Q: What does HSE06 give for ZrHfO4 [I41/a]?
A: The calculated VBM–CBM gap is 5.7 eV.

Q: What does GW (G₀W₀@r2SCAN) give for ZnCdGe2N4 [Pc]?
A: The calculated VBM–CBM gap is 2.7 eV.

Q: What does HSE06 give for Cu4Cd2SiGeSe4Te4 [P1]?
A: The calculated VBM–CBM gap is 1.0 eV.

Q: What does HSE06 give for the (110) surface plane of Fe2Ni3Cu [P4/mmm] (3.5 Å film)?
A: The calculated VBM–CBM gap is 0.0 eV.